{"formula": "CdZn5Se3Te3", "sg": "P3m1", "xc": "Stillinger-Weber (force field)", "elastic constant C44 [GPa]": 24.12, "Poisson's ratio (Hill average)": 0.318, "longitudinal speed of sound in a polycrystal [km/s]": 4.335, "transverse speed of sound in a polycrystal [km/s]": 2.240, "elastic Debye temperature [K]": 251.1}
{"formula": "As1 Ga1 In2 Sb2", "sg": "I-4m2", "xc": "PBE0", "calculated smallest direct gap [eV]": 0.714}
{"formula": "Ga3 O7 V1", "sg": "R3m", "xc": "DFT-PBEsol", "hole mass (harmonic mean over directions) [m_e]": 2.022, "shear modulus (Hill average) [GPa]": 52.31, "Young's modulus (Hill average) [GPa]": 139.8, "elastic constant C11 [GPa]": 196.4, "elastic constant C12 [GPa]": 98.09}
{"formula": "MgPtGa3", "sg": "I4mm", "xc": "AM05", "volume [Å³ per atom]": 17.5}
{"formula": "Cd1 Mg1 O4 Zn2", "sg": "P-42m", "xc": "GW (G₀W₀@HSE06)", "calculated band gap [eV]": 2.89}
{"formula": "Ga5 In3 S3 Se5", "sg": "P3m1", "xc": "r2SCAN+D3(BJ)", "formation energy [eV per atom]": -0.70}
{"formula": "Br1 Cs1 O6 Ti1", "sg": "P312", "case": "lattice fixed to that of CsTiO6I", "xc": "GW (G₀W₀@PBE)", "calculated smallest direct gap [eV]": 2.729}
{"formula": "Ge1 Si5 Sn4", "sg": "R3m", "case": "at 4 gigapascals", "xc": "DFT-r2SCAN", "remark": "without LO-TO splitting", "highest zone-center phonon [cm⁻¹]": 485}